Calculated properties

At the vdW-DF-cx level, Mo2LaSi2C [P4/mmm] shows a density of electronic states g(E) within roughly 0.2 eV on either side of the Fermi level of 0.490 states/eV per atom.
At the hybrid DFT (HSE06) level, ZnPdRhIn [F-43m] shows an E_f of -0.7 eV/atom.
According to PET-MAD-S 1.6 (machine-learned potential), CdNaKSiS2Se2 [P1] has an E_f of -1.0 eV/atom.
Measurements on unstrained VFe (CuZn type, Pm-3m) find a saturation moment per atom of 0.49 μB (0 K, ordered state). According to rSCAN, B2 VFe (-3% biaxial strain in the (001) plane) (remark: doubtful) has a net spin moment of 0.4 μB per atom.
At the DFT (PBEsol) level, AgPt4Sr [F-43m] shows a volume per atom of 18 Å^3/atom.
According to DFT (PBEsol), niobia [C2/m] (remark: doubtful: a label or description may not fit the structure that was computed) has a bulk modulus B of 62 GPa.
According to DFT (LDA), RuIrNi2Al4 [Pmm2] has a density of electronic states g(E) within roughly 0.2 eV on either side of the Fermi level of 0.423 states/eV per atom.
According to HSE12s, BiZn2Sr2SbF2 [P4mm] has a calculated smallest valence-to-conduction band gap at the same k-point of 0.512 eV.